First-principles data

wurtzite AlN, nitrogen–aluminum divacancy (VN–VAl), μ_tot(q = -1) = 1 μB, μ_tot(q = -2) = 0 μB / HISS / mass-weighted atomic displacement between the relaxed -1 and -2 charge states: 2.28 amu^½ Å / peak atomic displacement for the -1/-2 charge-state pair: 0.31 Å
O vacancy near the interface of nitrided SiO2 on 4H-SiC(11-20), a-SiO2 side, 3.4 Å from interface 1, site with 2 Si nearest neighbors / HSE (remark: one site in one model; one charge is only metastable; this method missed its lab check; includes rebonding) / ΔQ between the relaxed geometries of charge states +2 and 0: 16.3 amu^½ Å
h-BN in P63/mmc, C on N's site, net spin 0 μB at charge +1 and 1 μB at charge 0 / r²SCAN (remark: one charge would lose its carrier to a band) / mass-weighted atomic displacement between the relaxed +1 and 0 charge states: 0.44 amu^½ Å / peak atomic displacement for the +1/0 charge-state pair: 0.03 Å
interstitial Si near the interface of Si4O5N2 on Si(001), 0.3 Å into the amorphous Si4O5N2 from interface 1, bonded to 1 N + 3 Si at charge +2, bonded to 1 O + 2 Si at charge -2 / HSE (remark: one site in one model; one charge is only metastable; includes a wider rearrangement of the stack; the defect moves or rebonds away from this site; this method missed its lab check; includes rebonding) / ΔQ between the relaxed geometries of charge states 0 and -2: 14.8 amu^½ Å